With rev-vdW-DF2, we obtain for the reaction C2* → 2 C* on Ru/Si-terminated CsCl-type RuSi(110) precovered with 12.3 Si per nm² (0.97 nm² cell) (remark: this method missed its lab check on clean surfaces' barriers; the surface itself rearranges; the saddle has no imaginary mode on a rigid slab) a barrier height from the adsorbed reactant to the transition state of 1.44 eV.
With r2SCAN, we obtain for an O atom (bonded to 1 In, 1 Ga and 1 Zn; to 2 In, 1 Ga and 1 Zn without the defect; 3.84 Å from the defect) at interstitial H (charge +1; as a hydroxyl; nearest metals In at 2.6 Å, Zn at 2.7 Å, In at 2.8 Å, In at 2.8 Å and Ga at 2.9 Å) in a-InGaZnO (In:Ga:Zn = 5:1:6) (remark: not checked against measurements; a learned potential made the glass; without the cell's charged background, about 0.2 eV higher per unit of positive charge; with the core hole its sign may differ) an initial-state ΔBE(O 1s) vs. the O mean in the defect-free film of -0.03 eV and an initial-state contribution to the O 1s binding energy shift, referenced to the same atom with no defect present of -0.14 eV.
With harmonic transition-state theory on rev-vdW-DF2, we obtain for HfH(NH)F* → Hf(NH)F* + H* on Hf/N-terminated HfN(100) (remark: this method missed its lab check on barriers) a log10 of the forward rate coefficient in s⁻¹ at 200 °C of 4.0, a log10 of the forward rate coefficient in s⁻¹ at 300 °C of 5.5, a log10 of the forward rate coefficient in s⁻¹ at 400 °C of 6.6 and a log10 of the reverse rate constant in s⁻¹ at 300 °C, per site at unit coverages of 9.3.
Calculations on Be on Al's site next to Zn on Al's site in wurtzite AlN in P63mc (charge -1, spin 1/2, about Cs symmetry, nucleus: N with 3 Al at 1.85 to 1.86 Å and 1 Zn at 1.96 Å, 3.32 Å from the atom with the most spin) with DD-PBE0 on HSE06 geometries yield an isotropic hyperfine parameter A_iso of ¹⁴N of 1.25 MHz, a ¹⁴N dipolar HFCC A_dip (A∥ = A_iso + 2A_dip) of 1.96 MHz, a CQ(¹⁴N) of 0.84 MHz and an atomic spin population (Voronoi partitioning) of 0.035 electrons.
With ωB97M-V//ωB97X-D3(BJ), we obtain for the gas-phase reaction HfH2(CH3O)2 + H2 → HfH3(CH3O) + CH3OH (remark: this method missed its lab check on transition metals' reaction enthalpies) a ΔrH(298 K) of 194.7 kJ/mol, a ΔG of reaction at 100 °C and 1 bar of 186.4 kJ/mol, a ΔG of reaction at 200 °C and 1 bar of 183.7 kJ/mol, a ΔG of reaction at 300 °C and 1 bar of 181.2 kJ/mol and a ΔG of reaction at 400 °C and 1 bar of 178.7 kJ/mol.
Calculations on the etch step (*NH)(*O)SiF2 + HF(g) + H2O(g) → (*NH)SiF3 + *OH + H2O(g) (HF breaking the Si-O back bond, with H2O as the proton's relay; once the site has reacted with 1 HF) on amorphous Si2N2O surface with 1.7 NH2/nm², 3.4 OH/nm² and 3.4 NH/nm² (at the Si that starts bonded to F at 1.58, F at 1.60, O at 1.62 and N at 1.68 Å, whose 1.62 Å bond breaks, 1.18 nm² cell) with rev-vdW-DF2//r2SCAN+rVV10 (remark: not checked against measurements; one patch of a glass that a learned potential made; one site of one small amorphous model; the surface is metastable, as it has a lower form) yield a ΔE_ads of the co-adsorbed reactant pair (negative if favorable) of -1.63 eV and a ΔE_rxn (separated reactants → separated products, best site found) of -0.73 eV.
With RPBE on rev-vdW-DF2 geometries, we obtain for one Hf atom on free-standing monolayer 1H-NbS2 with two S vacancies, one in each face and as close as they can be (remark: the same calculation in r2SCAN+rVV10 missed its lab check; a lower state that displaces an atom of the sheet isn't counted) an adsorption energy at the most stable site, relative to the isolated atom (positive = bound) of 6.50 eV and an energy change from an adatom on the pristine sheet to the most stable site of 0.38 eV.
With HSE06, we obtain for Mg replacing Sn (Mg_Sn) in rutile SnO2 in No. 136 (charge -1, 1 unpaired electron) an on-site spring constant k_min of magnesium in the most compliant direction of 7.6 eV/Å², an intermediate principal on-site spring constant k_mid of magnesium of 11.8 eV/Å² and a maximum principal value of the onsite force-constant tensor Φii of the magnesium atom of 12.5 eV/Å².